Formula  System  Method  Remark  Vibrational frequency ν_min of He (lowest of 3 modes, fixed host) [cm^-1]  He vibrational frequency (host atoms fixed, middle of three modes) [cm^-1]  Vibrational frequency ν_max of He (highest of 3 modes, fixed host) [cm^-1]
one helium atom introduced into the amorphous Ti37Al27C36 structure  in one cell, at the most stable site, with nearby atoms Al 1.98, C 2.38, Ti 3.09 Å away  r²SCAN  a learned potential made the glass  282  438  494